Calculated properties

formula, space group, method, result
K2BiInO4, P2/m, r²SCAN, "electrons per atom (filled shells, K 3p) 5.9; band centre from the valence band top (filled shells, K 3p) -13.52 eV; electrons per atom (filled shells, Bi 6s) 1.8; band centre from the valence band top (filled shells, Bi 6s) -8.72 eV; electrons per atom (filled shells, Bi 6p) 1.4; band centre from the valence band top (filled shells, Bi 6p) -4.00 eV"
C13H12N4O, P2_1, r2SCAN+rVV10, "electrons per atom (filled shells, N 2p) 3.4; band centre from the valence band top (filled shells, N 2p) -4.07 eV"
La2Pt3ZnAl4, P-4m2, r²SCAN, "electrons per atom (filled shells, La 5d) 2.2; band centre from the Fermi level (filled shells, La 5d) -2.43 eV; electrons per atom (filled shells, La 4f) 0.2; band centre from the Fermi level (filled shells, La 4f) -1.89 eV; electrons per atom (filled shells, Pt 5d) 9.0; band centre from the Fermi level (filled shells, Pt 5d) -3.69 eV"
ScZr2Ga9, P4/mmm, r²SCAN, "electrons per atom (filled shells, Sc 3d) 2.1; band centre from the Fermi level (filled shells, Sc 3d) -2.49 eV; electrons per atom (filled shells, Zr 4d) 3.3; band centre from the Fermi level (filled shells, Zr 4d) -2.93 eV; electrons per atom (filled shells, Ga 4s) 1.1; band centre from the Fermi level (filled shells, Ga 4s) -6.72 eV"
Dy5NiPb3, P6_3/mcm, r²SCAN, "electrons per atom (filled shells, Pb 6p) 3.1; band centre from the Fermi level (filled shells, Pb 6p) -2.14 eV"
Ni2PtCu, I4/mmm, r²SCAN, "electrons per atom (filled shells, Ni 3d) 8.8; band centre from the Fermi level (filled shells, Ni 3d) -1.92 eV; electrons per atom (filled shells, Pt 5d) 9.1; band centre from the Fermi level (filled shells, Pt 5d) -3.82 eV; electrons per atom (filled shells, Cu 3d) 9.7; band centre from the Fermi level (filled shells, Cu 3d) -2.83 eV"
La3Rh2Ga4, C2/m, r²SCAN, "electrons per atom (filled shells, Ga 4s) 1.2; band centre from the Fermi level (filled shells, Ga 4s) -6.42 eV; electrons per atom (filled shells, Ga 4p) 2.0; band centre from the Fermi level (filled shells, Ga 4p) -2.21 eV"
Sc2SnPo4, C2/m, r2SCAN+rVV10, "electrons per atom (filled shells, Sc 3d) 1.7; band centre from the valence band top (filled shells, Sc 3d) -2.33 eV; electrons per atom (filled shells, Sn 5s) 1.9; band centre from the valence band top (filled shells, Sn 5s) -6.49 eV; electrons per atom (filled shells, Sn 5p) 1.9; band centre from the valence band top (filled shells, Sn 5p) -3.91 eV"
ScHfFe2, P4/mmm, r²SCAN, "electrons per atom (filled shells, Sc 3d) 1.9; band centre from the Fermi level (filled shells, Sc 3d) -1.67 eV; electrons per atom (filled shells, Hf 5d) 3.3; band centre from the Fermi level (filled shells, Hf 5d) -2.25 eV; electrons per atom (filled shells, Fe 3d) 6.8; band centre from the Fermi level (filled shells, Fe 3d) -1.99 eV"
Cs3KAg2H6, P-3m1, r2SCAN+rVV10, "electrons per atom (filled shells, H 1s) 1.5; band centre from the valence band top (filled shells, H 1s) -1.99 eV"
GdBr2F, P6_3/mmc, r2SCAN+rVV10, "electrons per atom (filled shells, Gd 5d) 1.2; band centre from the valence band top (filled shells, Gd 5d) -2.66 eV; electrons per atom (filled shells, Gd 4f) 7.1; band centre from the valence band top (filled shells, Gd 4f) -3.76 eV; electrons per atom (filled shells, Br 4p) 5.3; band centre from the valence band top (filled shells, Br 4p) -1.22 eV"
K2PdPtO4, Amm2, r²SCAN, "electrons per atom (filled shells, O 2p) 4.9; band centre from the valence band top (filled shells, O 2p) -3.40 eV"
Bi(SO4)F, Pnma, r²SCAN, "electrons per atom (filled shells, O 2p) 4.9; band centre from the valence band top (filled shells, O 2p) -3.05 eV; electrons per atom (filled shells, F 2p) 5.6; band centre from the valence band top (filled shells, F 2p) -2.80 eV"
SrZnGa2Al, I-4m2, r²SCAN, "electrons per atom (filled shells, Al 3p) 2.4; band centre from the Fermi level (filled shells, Al 3p) -3.59 eV"
Sc3AsSe2, C2/m, r²SCAN, "electrons per atom (filled shells, Sc 3d) 1.9; band centre from the Fermi level (filled shells, Sc 3d) -3.28 eV; electrons per atom (filled shells, As 4s) 1.6; band centre from the Fermi level (filled shells, As 4s) -11.86 eV; electrons per atom (filled shells, As 4p) 4.1; band centre from the Fermi level (filled shells, As 4p) -3.66 eV"
Ir2CuGa, Fm-3m, r²SCAN, "electrons per atom (filled shells, Ga 4p) 2.4; band centre from the Fermi level (filled shells, Ga 4p) -4.49 eV"
CuAu-I-type MnPt, -, r²SCAN, "electrons per atom (filled shells, Mn 3d) 5.5; band centre from the Fermi level (filled shells, Mn 3d) -3.79 eV; electrons per atom (filled shells, Pt 5d) 9.1; band centre from the Fermi level (filled shells, Pt 5d) -4.02 eV"
HfZrSbAs, P6_3mc, r²SCAN, "electrons per atom (filled shells, Sb 5p) 3.7; band centre from the Fermi level (filled shells, Sb 5p) -3.17 eV; electrons per atom (filled shells, As 4s) 1.5; band centre from the Fermi level (filled shells, As 4s) -12.20 eV; electrons per atom (filled shells, As 4p) 3.7; band centre from the Fermi level (filled shells, As 4p) -4.26 eV"
YAtBr2, C2/m, r2SCAN+rVV10, "electrons per atom (filled shells, Y 4d) 1.7; electrons per atom (filled shells, At 6p) 5.3; band centre from the valence band top (filled shells, At 6p) -0.78 eV; electrons per atom (filled shells, Br 4p) 5.4; band centre from the valence band top (filled shells, Br 4p) -2.11 eV"
La2Zn, Cmcm, r²SCAN, "electrons per atom (filled shells, La 5d) 2.5; band centre from the Fermi level (filled shells, La 5d) -1.07 eV; electrons per atom (filled shells, La 4f) 0.1; band centre from the Fermi level (filled shells, La 4f) -0.66 eV; electrons per atom (filled shells, Zn 3d) 9.9; band centre from the Fermi level (filled shells, Zn 3d) -7.05 eV"
MgCu3Zn3, P63/m, r²SCAN, "electrons per atom (filled shells, Cu 3d) 9.8; band centre from the Fermi level (filled shells, Cu 3d) -3.35 eV; electrons per atom (filled shells, Zn 3d) 10; band centre from the Fermi level (filled shells, Zn 3d) -7.78 eV"
Ba6InAl, I4/mmm, r²SCAN, "electrons per atom (filled shells, Ba 5p) 6.0; band centre from the Fermi level (filled shells, Ba 5p) -14.58 eV; electrons per atom (filled shells, In 5s) 1.7; band centre from the Fermi level (filled shells, In 5s) -5.07 eV; electrons per atom (filled shells, In 5p) 3.0; band centre from the Fermi level (filled shells, In 5p) -0.99 eV"
Ca4SmO(BO3)3, Cm, r²SCAN, "electrons per atom (filled shells, Sm 5d) 1.2; band centre from the valence band top (filled shells, Sm 5d) -2.28 eV; electrons per atom (filled shells, B 2p) 1.1; band centre from the valence band top (filled shells, B 2p) -4.14 eV; electrons per atom (filled shells, O 2p) 5.1; band centre from the valence band top (filled shells, O 2p) -2.30 eV"
Y8SnBi5, I-4, r2SCAN+rVV10, "electrons per atom (filled shells, Bi 6s) 1.6; band centre from the Fermi level (filled shells, Bi 6s) -11.43 eV; electrons per atom (filled shells, Bi 6p) 3.8; band centre from the Fermi level (filled shells, Bi 6p) -3.00 eV"